Computed values

crystal	symmetry	system	method	lowest zone-center optical phonon frequency (negative if imaginary) [cm-1]
Sc2AuCu	Fm-3m	-	AM05	60.51
ordered Cd0.6Hg0.4S0.8Te0.2	Imm2, orthorhombic	at 2 GPa	N12	22.67
TiVCr4	F-43m, cubic	-	MACE-MPA-0 (machine-learned potential)	164.3
TiAuGa2	P4/mmm, tetragonal	-	HSE	84.40